Computed values

## NH$_{2}$ on NH-precovered Mo(110) (12.5 NH/nm²), 1.12 nm² cell
r2SCAN+rVV10//rev-vdW-DF2 results
remark: the same calculation in rev-vdW-DF2 missed its lab check on clean surfaces
ΔE$_{form}$ (ref. NH$_{3}$(g) and H$_{2}$(g)): -0.67 eV
ΔE$_{ads}$ relative to the clean surface (positive = weaker adsorption): 0.63 eV

## CCHCHCHCHCC/Ru(10$\bar{1}$5)
r2SCAN+rVV10//rev-vdW-DF2 results
remark: the same calculation in rev-vdW-DF2 missed its lab check
ΔE$_{form}$ (ref. CH$_{4}$(g) and H$_{2}$(g)): 6.61 eV

## hole-induced peroxide defect (self-trapped holes, net charge +2) in amorphous In-Ga-Zn oxide of atomic ratio In:Ga:Zn = 1:3:2, on atoms within a few Å of an O site at the top of the valence band, originally bonded to Ga at 1.82 Å, Zn at 1.91 Å, Zn at 2.07 Å, Fermi level at the conduction band minimum, against the perfect film
DD-PBE0 results
remark: a learned potential made the glass; not checked against measurements, and a related check on crystals missed; one site in one model
formation energy at charge +2: 5.20 eV

## H_i in amorphous InGaZnO$_{4}$, mean over 12 sites with 1 Ga + 1 Zn around the site, Fermi level at the conduction band minimum, against ½H2
HSE06 results
remark: a learned potential made the glass; not checked against measurements
formation energy in charge state -1 (hydride configurations only for charge -1): 1.02 eV

## amorphous indium gallium oxide (1:1 In:Ga) with one O replaced by Cl, at an O site originally bonded to Ga at 1.84 Å, Ga at 1.86 Å, In at 2.08 Å, Fermi level at the conduction band minimum, against ½Cl2 and ½O2
HSE06 (relaxed in HSE06) results
remark: a learned potential made the glass; not checked against measurements; one site in one model; the ion has left its site, so it's more like an interstitial near a neutral vacancy
formation energy at charge -1: 4.03 eV

## RhCl on CO-precovered Rh(111) (4.0 CO/nm²), 1.01 nm² cell
optB88-vdW//rev-vdW-DF2 results
remark: the same calculation in rev-vdW-DF2 missed its lab check on clean surfaces
formation energy w.r.t. Rh(s) + HCl(g) + H$_{2}$(g): -0.01 eV
ΔE$_{ads}$ relative to the clean surface (positive = weaker adsorption): -0.13 eV

## Ni(CH3NC(CH2)NCH3) adsorbed on Si-terminated NiSi2(111)
optB88-vdW//rev-vdW-DF2 results
remark: the same calculation in rev-vdW-DF2 missed its lab check; some starts fell apart, so it may be short-lived
ΔE$_{form}$ (ref. Ni(s), CH$_{4}$(g), NH$_{3}$(g), H$_{2}$(g)): 3.46 eV

## CH$_{2}$C on O-precovered Ir(111) (3.9 O/nm²), 1.03 nm² cell
rev-vdW-DF2 results
remark: this method missed its lab check on clean surfaces
ΔE$_{form}$ (ref. CH$_{4}$(g) and H$_{2}$(g)): 1.61 eV
ΔE$_{ads}$ relative to the clean surface (positive = weaker adsorption): 0.27 eV

## SiH3SiHSiH3 adsorbed on Si/Ti-terminated C54-TiSi2(131) (axes a < b < c)
rev-vdW-DF2 results
remark: this method missed its lab check
ΔE$_{form}$ (ref. SiH$_{4}$(g) and H$_{2}$(g)): -2.46 eV

## HCO on Ni/Si-terminated NiSi(111)
r2SCAN+rVV10//rev-vdW-DF2 results
remark: the same calculation in rev-vdW-DF2 missed its lab check
formation energy taking CH$_{4}$(g), H$_{2}$O(g) and H$_{2}$(g) as reference states: 0.62 eV

## H interstitial at the a-SiO$_{2}$/a-InGaZnO$_{4}$ interface, structural model 2, 4.0 Å into the amorphous SiO2 from interface 2, bonded to 1 O at charge +1, bonded to 1 Si at charge -1, Fermi level at the VBM of amorphous InGaZnO4, against H2 molecules
r²SCAN results
remark: one site in one model; not checked against measurements
formation energy of the defect with charge q = 0: 2.26 eV
formation energy of the defect with charge q = -1: 3.93 eV

## atomic H adsorbed on Al/Co-terminated CoAl(110)
r2SCAN+rVV10//rev-vdW-DF2 results
remark: the same calculation in rev-vdW-DF2 missed its lab check; the slab's lower magnetic state isn't used
ΔE$_{form}$, H$_{2}$(g) reference: -0.85 eV

## amorphous indium gallium zinc oxide (In:Ga:Zn = 2:1:1 in atomic ratio) with interstitial oxygen, at a site where it rests at charge 0 as a peroxide ion, with O bonded to In at 2.25 Å, In at 2.30 Å, In at 2.63 Å, and O bonded to In at 2.18 Å, In at 2.29 Å, In at 2.30 Å, Fermi level at the conduction band minimum, against ½O2
HISS results
remark: a learned potential made the glass; not checked against measurements, and a related check on crystals missed; a single hole may be bound too weakly; one site in one model; includes a lasting rearrangement of the glass
formation energy at charge -1: 0.36 eV

## N(CH3)2 adsorbed on N/Ti-terminated TiN(100)
RPBE//rev-vdW-DF2 results
remark: the same calculation in rev-vdW-DF2 missed its lab check
formation energy taking CH$_{4}$(g), NH$_{3}$(g) and H$_{2}$(g) as reference states: 2.24 eV

## near-interface oxygen vacancy in a-HfO$_{2}$/a-In$_{2}$O$_{3}$, 6.5 Å into the amorphous In2O3 from interface 2, at a site bonded to 4 In, Fermi level at the VBM of amorphous In2O3, against O2 molecules
r²SCAN results
remark: one site in one model; not converged with the cell's size; not checked against measurements
formation energy of the defect with charge q = +1: 2.50 eV
formation energy of the defect with charge q = 0: 3.73 eV

## peroxide-type STH defect (q = +2) in a-In$_{2}$O$_{3}$, on atoms within a few Å of an O site at the top of the valence band, originally bonded to In at 2.03 Å, In at 2.07 Å, In at 2.07 Å, Fermi level at the conduction band minimum, against the perfect film
HISS results
remark: a learned potential made the glass; not checked against measurements, and a related check on crystals missed; one site in one model
formation energy at charge +2: 3.20 eV